With AM05, we obtain for Fe8CN in Fm-3m, no. 225 (remark: doubtful: it includes the strain energy of another functional's geometry) an energy of mixing from Fe4N and Fe4C in the Pm-3m structure of 15.33 meV/atom. With DFT (r2SCAN), we obtain for the (010) surface of Na6ZnSn2 in C2/m (5.5 Å film) (remark: doubtful: the gap is so narrow that the bands may be crossed or inverted) a theoretical band gap of 0.05 eV.